DFT results

When the (1 -1 0) face of LiGdHg16Be2Se20 in P1, triclinic is calculated with r2SCAN+rVV10 (remark: perhaps lowered by a distortion), the surface energy is 0.42 J/m2.

We ran r²SCAN on the (11-21) face of ZrPtGa in P-62m, hexagonal and found that its surface energy is 1.68 J/m2.

When the (100) surface of HgZnSe2 in I-42d is calculated with r2SCAN+rVV10, the surface energy is 0.47 J/m2.

When the (0 0 1) face of Ba5Tl3O in P4/nmm, tetragonal is calculated with r²SCAN, the surface energy is 0.24 J/m2.

We ran r²SCAN on the (0001) surface of ScZrCu2As3 in P63mc and found that its surface energy is 0.67 J/m2.

We ran r²SCAN on the (11-26) surface of LiNbO3-type MgTiO3 in R3c (remark: may be polar) and found that its surface energy is 1.71 J/m2.

When the (111) surface of NiZnSi in F-43m (no spin) is calculated with r²SCAN, the surface energy is 1.36 J/m2.

When the (3 1 2) face of HgBe4Te5 in I-4, tetragonal is calculated with r2SCAN+rVV10, the surface energy is 0.49 J/m2.

When the (0 0 1) face of Ba4Sr2C9 in C2/m, monoclinic is calculated with r2SCAN+rVV10, the surface energy is 0.70 J/m2.

When the (11-23) surface of In3AlO6 in R-3 is calculated with r²SCAN, the surface energy is 1.37 J/m2.

When the (2 1 0) face of cubic perovskite SrTaO3 in Pm-3m, cubic is calculated with r2SCAN+rVV10, the surface energy is 1.37 J/m2.

When the (0001) face of Ta4Pt2C3 in P-3m1, trigonal is calculated with r²SCAN, the surface energy is 1.29 J/m2.

We ran r²SCAN on the (1 1 0) face of ReRu2Ir in Cmcm, orthorhombic and found that its surface energy is 3.16 J/m2.

When the (0 1 1) face of LaAl3C3 in Pnma, orthorhombic is calculated with r²SCAN, the surface energy is 1.23 J/m2.

When the (10-1) surface of Tl3CdBr2Cl3 in C2/m is calculated with r2SCAN+rVV10, the surface energy is 0.21 J/m2.

We ran r2SCAN+rVV10 on the (0 6 1) face of Mo2SiS6 in Cmm2, orthorhombic (remark: may be polar) and found that its surface energy is 0.57 J/m2.

We ran r²SCAN on the (1 1 0) face of Cs2KYH4F2 in I4/mmm, tetragonal and found that its surface energy is 0.27 J/m2.

When the (111) surface of L12 HfAl3 in Pm-3m is calculated with r²SCAN, the surface energy is 1.08 J/m2.

We ran r²SCAN on the (0001) surface of Sr4Zn3Al3Si17 in R3c and found that its surface energy is 0.83 J/m2.

When the (130) surface of Cs8TlPb8Br23 in Cm is calculated with r2SCAN+rVV10 (remark: perhaps lowered by a distortion), the surface energy is 0.26 J/m2.

When the (013) surface of Ni4B3 in Pnma (no spin) is calculated with GGA-PBEsol, the surface energy is 2.39 J/m2.

When the (12-30) face of WIr6 in P6_3/m, hexagonal is calculated with r²SCAN, the surface energy is 2.82 J/m2.

We ran r2SCAN+rVV10 on the (13-41) surface of LiMg4SbTe3 in R3m (remark: may be polar) and found that its surface energy is 0.58 J/m2.

We ran r²SCAN on the (1 1 0) face of Ge2SiO6 in Ibam, orthorhombic and found that its surface energy is 0.96 J/m2.

When the (3 2 1) face of La3Bi5O12 in I-43m, cubic is calculated with r²SCAN (remark: may be polar), the surface energy is 0.80 J/m2.

When the (3 0 -1) face of Y4Pt9Al24 in P-1, triclinic is calculated with r²SCAN, the surface energy is 1.67 J/m2.

When the (1 2 0) face of BSI in Pca2_1, orthorhombic is calculated with r2SCAN+rVV10, the surface energy is 0.19 J/m2.

When the (1 1 2) face of Tl2WO4 in P2_12_12_1, orthorhombic is calculated with r2SCAN+rVV10, the surface energy is 0.37 J/m2.

We ran r²SCAN on the (0 1 0) face of Sc2FeRu2Al in Cmcm, orthorhombic and found that its surface energy is 2.04 J/m2.

We ran r²SCAN on the (1 0 0) face of W3TeS5 in Pnma, orthorhombic and found that its surface energy is 0.03 J/m2.

When the (010) surface of CsAlSe2 in C2/c is calculated with r²SCAN, the surface energy is 0.10 J/m2.

When the (10-17) face of ScIn3O6 in R3, rhombohedral is calculated with r²SCAN, the surface energy is 1.52 J/m2.